Crystal; Symmetry; System; Theory; Remark; Isotropic ¹⁷O hyperfine coupling a [MHz]; Axial ¹⁷O hyperfine coupling b (A∥ = a + 2b) [MHz]
InGaZnO4; P2/m, No. 10; Sb incorporated on the Ga sublattice, Ga and Zn ordered in rows, charge +1, spin 1/2, about Cs symmetry, nucleus: O with 1 Ga at 1.91 Å, 2 Zn at 2.06 Å and 1 Sb at 2.15 Å, 2.15 Å from the atom with the most spin; r2SCAN on HSE06 geometries; "this charge is never the stable one; in a test radical the isotropic part was over 25% off the all-electron value"; -72.2; -10.0